Simulation summary

We ran DFT (r2SCAN) on Si on Ga's site near the interface of Si3N4 on the polar faces of GaN (0.8 Å into the GaN from interface 1, the Ga face, (0001), of GaN against Si3N4) (remark: one site in one model; shallow levels aren't counted) and found that its thermodynamically stable charge state for all Fermi levels in the GaN gap is 1 e. We ran ωB97M-V/SMD//B3LYP-D4 on the cleavage of the Hf–O bond by aqueous HF2⁻ in the Hf(OH)3-OHf(OH)3 cluster model of HfO2 (3 extra explicit H2O, [etchant] = 1 M, incoming ligand coordinates to the metal first) (remark: this method missed its lab check; includes the metal's uptake of water; the metal may hold too few waters; forms with a further bridge, which can be much lower, were left out) and found that its relative Gibbs energy of the pre-reactive complex (25 °C, separated reactants as zero) is -90.2 kJ mol⁻¹, its free energy of TS1 (Hf–F formation with H transfer) relative to the isolated reactants at 25 °C is -79.3 kJ mol⁻¹, its Gibbs free energy of the first intermediate (bond intact, new non-water ligand on the metal) relative to the separated reactants at 25 °C is -145.8 kJ mol⁻¹, its Gibbs free energy of TS2 (Hf–F bond formation) relative to the separated reactants at 25 °C is -112.3 kJ mol⁻¹, its second-intermediate free energy referenced to the free reactants (bond not yet broken, entering group other than water bonded to the metal, 25 °C) is -186.8 kJ mol⁻¹ and its free energy of the third transition state (Hf-O bond breaking) with respect to the isolated reactants at 25 °C is -126.2 kJ mol⁻¹. When adsorbed F atom on Ir(100) is calculated with optB88-vdW//rev-vdW-DF2 (remark: the same calculation in rev-vdW-DF2 missed its lab check), the adsorbate binding energy (negative = attractive) is -3.87 eV and the reaction energy of formation from gaseous HF and gaseous H2 is -0.07 eV. We ran hybrid DFT (HSE06) on a Si dangling bond (backed by two O and one Si) with added Br near the interface of SiO2 on Si(001) (model 2) (0.9 Å from interface 1 on the amorphous SiO2 side) (remark: one site in one model; shallow levels aren't counted; a lower structure may be missing; its depth differs with its charge) and found that its stable charge q for E_V ≤ E_F ≤ E_C of Si is 0.00 e.